Formula & Theory & Remark & Result \\
\hline
Cd adatom on free-standing 1H-MoTe₂ monolayer with a Mo monovacancy & rev-vdW-DF2 on r2SCAN+rVV10 geometries & not checked against measurements; a trap on the path costs more to leave; assumes that the spin changes freely & ΔE‡ for passage through the sheet, relative to the landing site 0.37 eV \\
Nb adatom on free-standing O-doped 1H-MoTe₂ monolayer (one upper-face Te replaced by O) & RPBE on r2SCAN+rVV10 geometries & not checked against measurements; the top is a crossing of two electronic states; a trap on the path costs more to leave; from below, a trap on the path costs more to leave; assumes that the spin changes freely & crossing barrier from the upper face to the lower face, with the landed adatom as initial state 1.78 eV; permeation barrier through the sheet from the lower side, relative to the adsorption site where the atom lands 0.58 eV \\
single Mn atom on suspended single-layer InSe with one V_Se in the top face & HSE06+rVV10 on r2SCAN+rVV10 geometries & not checked against measurements; a trap on the path costs more to leave; from below, a trap on the path costs more to leave; assumes that the spin changes freely; leaving the opening costs more & crossing barrier from the upper face to the lower face, with the landed adatom as initial state 0.48 eV; permeation barrier through the sheet from the lower side, relative to the adsorption site where the atom lands 0.11 eV \\
single Nb atom on S-deficient freestanding monolayer 1T-TiS₂, with a closest pair of S atoms removed from the top and bottom surfaces & HSE06+rVV10 on r2SCAN+rVV10 geometries & not checked against measurements; the empty opening is metastable; a trap on the path costs more to leave; assumes that the spin changes freely & ΔE‡ for passage through the sheet, relative to the landing site 0.47 eV \\
one Pb atom on a free-standing h-BN sheet, one layer thick, with a 21.8° grain boundary built from 5-7 dislocation cores with N-N bonds & HSE06+rVV10 on r2SCAN+rVV10 geometries & not checked against measurements & crossing barrier from the upper face to the lower face, with the landed adatom as initial state 5.32 eV; permeation barrier through the sheet from the lower side, relative to the adsorption site where the atom lands 5.31 eV \\
single In atom on unsupported monolayer hexagonal BN with one B vacancy at 4% equibiaxial tensile strain & RPBE on r2SCAN+rVV10 geometries & not checked against measurements; leaving the opening costs more & ΔE‡ for passage through the sheet, relative to the landing site 0.48 eV \\
single Sc atom on freestanding pristine monolayer 1T-HfSe₂ & HSE06+rVV10 on r2SCAN+rVV10 geometries & not checked against measurements & ΔE‡ for passage through the sheet, relative to the landing site 2.51 eV \\
isolated Sc atom on defective free-standing ML 1T-HfS₂ (one V_S, upper S sublayer) & r2SCAN+rVV10 & not checked against measurements; may not be converged & crossing barrier from the upper face to the lower face, with the landed adatom as initial state 2.55 eV; permeation barrier through the sheet from the lower side, relative to the adsorption site where the atom lands 2.67 eV \\
isolated Cs atom on defective free-standing ML 1T-ZrS₂ (one V_S, upper S sublayer) & rev-vdW-DF2 on r2SCAN+rVV10 geometries & not checked against measurements & crossing barrier from the upper face to the lower face, with the landed adatom as initial state 4.97 eV; permeation barrier through the sheet from the lower side, relative to the adsorption site where the atom lands 5.03 eV \\
Cs/1H-MoTe₂ free-standing monolayer with one Te2 double vacancy, both Te atoms of a column removed (one Cs atom) & rev-vdW-DF2 on r2SCAN+rVV10 geometries & not checked against measurements & ΔE‡ for passage through the sheet, relative to the landing site 2.63 eV \\
one Cr atom on free-standing single-layer trigonal-prismatic (1H) MoS₂ with one top-face S vacancy, at 6% biaxial tensile strain & rev-vdW-DF2 on r2SCAN+rVV10 geometries & not checked against measurements; from below, a trap on the path costs more to leave & crossing barrier from the upper face to the lower face, with the landed adatom as initial state 0.67 eV \\
one Br atom on free-standing graphene with a divacancy whose 4 rim atoms are replaced by N and O in turn & rev-vdW-DF2 on r2SCAN+rVV10 geometries & r2SCAN+rVV10 missed the one such barrier measured; bonds of the sheet break open; the atom probably desorbs more easily than it passes; partly strain, at r2SCAN+rVV10's lattice constant & activation barrier for migration from the landing site through the 2D layer 2.97 eV \\
one Cs atom on a free-standing 1H-WS₂ sheet missing one complete WS_6 trigonal prism & RPBE on r2SCAN+rVV10 geometries & not checked against measurements; the empty opening is metastable; leaving the opening costs more & ΔE‡ for passage through the sheet, relative to the landing site 2.07 eV \\
one Zr atom on a free-standing 1H-MoSe₂ sheet missing one complete MoSe_6 trigonal prism & rev-vdW-DF2 on r2SCAN+rVV10 geometries & not checked against measurements; the empty opening is metastable; a trap on the path costs more to leave; leaving the opening costs more & ΔE‡ for passage through the sheet, relative to the landing site 0.00 eV \\
one Bi atom on free-standing monolayer 1H-WS2 with O in place of one S of the upper face & HSE06+rVV10 on r2SCAN+rVV10 geometries & not checked against measurements; assumes that the spin changes freely & crossing barrier from the upper face to the lower face, with the landed adatom as initial state 8.26 eV; permeation barrier through the sheet from the lower side, relative to the adsorption site where the atom lands 8.14 eV \\
isolated Sc atom on substrate-free 1H-WSe₂ single layer with two side-by-side through-thickness Se divacancies & r2SCAN+rVV10 & not checked against measurements; leaving the opening costs more & ΔE‡ for passage through the sheet, relative to the landing site 1.02 eV; trans-sheet penetration energy barrier measured from the deepest adsorption or binding site 1.11 eV \\
single Mg atom on Se-deficient freestanding monolayer 1T-HfSe₂, with a closest pair of Se atoms removed from the top and bottom surfaces & HSE06+rVV10 on r2SCAN+rVV10 geometries & not checked against measurements; the empty opening is metastable & ΔE‡ for passage through the sheet, relative to the landing site 1.20 eV \\
lone Cd atom on a substrate-free pristine GaS single layer & RPBE on r2SCAN+rVV10 geometries & not checked against measurements & ΔE‡ for passage through the sheet, relative to the landing site 3.66 eV \\
isolated Ga atom on substrate-free 1H-WSe₂ single layer with two side-by-side through-thickness Se divacancies & HSE06+rVV10 on r2SCAN+rVV10 geometries & not checked against measurements; leaving the opening costs more & ΔE‡ for passage through the sheet, relative to the landing site 0.50 eV; trans-sheet penetration energy barrier measured from the deepest adsorption or binding site 0.73 eV \\
Cs adatom on free-standing 1L 1H-WSe₂ with a V_W + 3V_Se defect complex of adjacent sites, cut from the upper face & r2SCAN+rVV10 & not checked against measurements; the saddle is unconfirmed & crossing barrier from the upper face to the lower face, with the landed adatom as initial state 4.24 eV; permeation barrier through the sheet from the lower side, relative to the adsorption site where the atom lands 4.23 eV \\
Mn on free-standing pristine graphene under +2% biaxial strain (tensile) & rev-vdW-DF2 on r2SCAN+rVV10 geometries & not checked against measurements; assumes that the spin changes freely & ΔE‡ for passage through the sheet, relative to the landing site 6.89 eV \\
isolated Cr atom on defective free-standing ML 1T-ZrS₂ (one V_S, upper S sublayer) & RPBE on r2SCAN+rVV10 geometries & not checked against measurements & crossing barrier from the upper face to the lower face, with the landed adatom as initial state 1.95 eV; permeation barrier through the sheet from the lower side, relative to the adsorption site where the atom lands 1.80 eV; trans-sheet penetration energy barrier measured from the deepest adsorption or binding site 1.93 eV \\
isolated N atom on free-standing 1L h-BN with a hexagonal six-atom pore whose 6 rim atoms are each bonded to one H & r2SCAN+rVV10 & r2SCAN+rVV10 missed the one such barrier measured; the atom probably desorbs more easily than it passes; assumes that the spin changes freely; changing places with one of the sheet's atoms may be far easier & activation barrier for migration from the landing site through the 2D layer 1.05 eV \\
single B atom on a pristine freestanding 1H-WS₂ monolayer & r2SCAN+rVV10 & r2SCAN+rVV10 missed the one such barrier measured; bonds of the sheet break open; only between two bound sites, not for getting free & activation barrier for migration from the landing site through the 2D layer 0.49 eV \\